CN4Ta2Ti3 (P-6m2, hexagonal) by r2SCAN (remark: doubtful) -> formation energy from the elements -1.30 eV/atom
Ca2CdI6 (C2/m, monoclinic) by SevenNet-l3i5+D3(BJ) (machine-learned potential) -> formation energy from the elements -1.58 eV/atom
NbTa2C2 (R-3m) by HSE06 -> formation energy from the elements -0.77 eV/atom
Cs2AuInH6 (Cm) by PBEsol -> formation energy from the elements -0.14 eV/atom
CdNaP (P4/nmm, tetragonal) by LDA -> formation energy from the elements -0.31 eV/atom
AlO4V (C2/m, monoclinic) by HSE06 -> formation energy from the elements -2.70 eV/atom
As2B3GaSb2 (Cm, monoclinic) by PBEsol -> formation energy from the elements 0.26 eV/atom
AlNaO4Sn (I-4, tetragonal) by HSE06 -> formation energy from the elements -2.17 eV/atom
BaSrAu2Si4P6 (Pm) by PBEsol -> formation energy from the elements -0.47 eV/atom
AuGaO2 (R-3m, rhombohedral) by LDA (remark: doubtful: it includes the strain energy of another functional's geometry) -> formation energy from the elements -1.42 eV/atom
F6KRh (R-3, rhombohedral) by LDA (remark: doubtful: it includes the strain energy of another functional's geometry) -> formation energy from the elements -2.02 eV/atom
ScGa3O6 (P-6m2) by r2SCAN -> formation energy from the elements -2.35 eV/atom
HfNbPdTi (P4mm, tetragonal) by MS2 (remark: doubtful: it includes the strain energy of another functional's geometry) -> formation energy from the elements -0.33 eV/atom
NOSc2 (R-3m, rhombohedral) by RPA@r2SCAN -> formation energy from the elements -2.67 eV/atom
Pb2S4SnZn (Pmm2, orthorhombic) by optB86b-vdW (remark: doubtful: it includes the strain energy of another functional's geometry) -> formation energy from the elements -0.58 eV/atom
CaCd2K2Te4 (C2/m, monoclinic) by PBEsol -> formation energy from the elements -0.92 eV/atom
Au6HgPt3Zn2 (Cmm2, orthorhombic) by r2SCAN -> formation energy from the elements -0.13 eV/atom
stannite CdCu2SnTe4 by vdW-DF3-opt1 (remark: doubtful: it includes the strain energy of another functional's geometry) -> formation energy from the elements -0.14 eV/atom
Al2B2Ga2P3Sb3 (C2, monoclinic) by LAK (remark: doubtful: it includes the strain energy of another functional's geometry) -> formation energy from the elements -0.07 eV/atom
Cs3ClBr2 (P-3m1) by r2SCAN -> formation energy from the elements -2.16 eV/atom
CsGaTe2 (C2/c, monoclinic) by vdW-DF3-opt2 -> formation energy from the elements -0.74 eV/atom
TaW2Ti (Pm) by PET-OMAD-S (machine-learned potential) -> formation energy from the elements -0.04 eV/atom
CsK2RbSb2Zn (R3m, rhombohedral) by r2SCAN+D4 (remark: doubtful: it includes the strain energy of another functional's geometry) -> formation energy from the elements -0.52 eV/atom
Au4GaHg3Mg4 (P-43m, cubic) by MACE-MPA-0 (machine-learned potential) -> formation energy from the elements -0.31 eV/atom